Calculations on the reaction AlH(N(CH3)2)* → AlH* + N(CH3)2* on Al-terminated γ-TiAl(110) with harmonic transition-state theory on RPBE//rev-vdW-DF2 yield a log10 of the forward rate constant in s⁻¹ (200 °C) of 6.1, a log10 of the forward rate constant in s⁻¹ (300 °C) of 7.3, a log10 of the forward rate constant in s⁻¹ (400 °C) of 8.2 and a log10 of the backward rate constant in s⁻¹ (300 °C, per site at unit coverages) of 9.6.
Calculations on the reaction SiClN(C(CH3)(NCH3))(CH3)* → SiN(C(CH3)(NCH3))(CH3)* + Cl* on Ni/Si-terminated NiSi(111) with harmonic transition-state theory on RPBE//rev-vdW-DF2 (remark: the surface itself rearranges) yield a log10 of the forward rate constant in s⁻¹ (200 °C) of 13.0, a log10 of the forward rate constant in s⁻¹ (300 °C) of 13.1, a log10 of the forward rate constant in s⁻¹ (400 °C) of 13.1 and a log10 of the backward rate constant in s⁻¹ (300 °C, per site at unit coverages) of 0.6.
With harmonic transition-state theory on rev-vdW-DF2, we obtain for *CH₂CH + *O → *CH₂C + *OH on Rh(211) (remark: this method missed its lab check on barriers) a log10 of the forward rate constant in s⁻¹ (200 °C, per site at unit coverages) of 5.1, a log10 of the forward rate constant in s⁻¹ (300 °C, per site at unit coverages) of 6.4, a log10 of the forward rate constant in s⁻¹ (400 °C, per site at unit coverages) of 7.3 and a log10 of the backward rate constant in s⁻¹ (300 °C, per site at unit coverages) of 1.4.
Calculations on the dissociation of adsorbed CH₃CHCH into adsorbed CH₃CCH and H on Co(0001) with harmonic transition-state theory on r²SCAN+rVV10//rev-vdW-DF2 (remark: the same calculation in rev-vdW-DF2 missed its lab check on barriers) yield a log10 of the forward rate constant in s⁻¹ (200 °C) of 12.2, a log10 of the forward rate constant in s⁻¹ (300 °C) of 12.2, a log10 of the forward rate constant in s⁻¹ (400 °C) of 12.3 and a log10 of the backward rate constant in s⁻¹ (300 °C, per site at unit coverages) of 3.7.
Calculations on the reaction Cu(CF3C(O)CC(CF3)O)(vtms)* → Cu(vtms)* + CF3C(O)CC(CF3)O* on Cu(111) (vtms: vinyltrimethylsilane, SiC5H12) with harmonic transition-state theory on rev-vdW-DF2 (remark: this method missed its lab check on barriers; no saddle was found on the path) yield a log10 of the forward rate constant in s⁻¹ (200 °C) of 11.3, a log10 of the forward rate constant in s⁻¹ (300 °C) of 11.8 and a log10 of the forward rate constant in s⁻¹ (400 °C) of 12.2.
With harmonic transition-state theory on RPBE//rev-vdW-DF2, we obtain for the dissociation of adsorbed PF₃ into adsorbed PF₂ and F on Mo(110) a log10 of the forward rate constant in s⁻¹ (200 °C) of 9.6, a log10 of the forward rate constant in s⁻¹ (300 °C) of 10.2, a log10 of the forward rate constant in s⁻¹ (400 °C) of 10.6, a log10 of the backward rate constant in s⁻¹ (300 °C, per site at unit coverages) of 1.6 and a log10 of the reaction probability per collision from the gas (300 °C) of 0.0.
With harmonic transition-state theory on RPBE//rev-vdW-DF2, we obtain for the reaction Ru(PF2)2(PF3)2* → Ru(PF2)(PF3)2* + PF2* on Ru(0001) a log10 of the forward rate constant in s⁻¹ (200 °C) of 10.5, a log10 of the forward rate constant in s⁻¹ (300 °C) of 10.9, a log10 of the forward rate constant in s⁻¹ (400 °C) of 11.1 and a log10 of the backward rate constant in s⁻¹ (300 °C, per site at unit coverages) of 9.0.
Calculations on *SiH₃SiH → *SiH₃ + *SiH on the Si-terminated (110) facet of Mo₃Si with harmonic transition-state theory on rev-vdW-DF2 (remark: this method missed its lab check on barriers; an adsorbate has partly split) yield a log10 of the forward rate constant in s⁻¹ (200 °C) of 8.2, a log10 of the forward rate constant in s⁻¹ (300 °C) of 9.0 and a log10 of the forward rate constant in s⁻¹ (400 °C) of 9.6.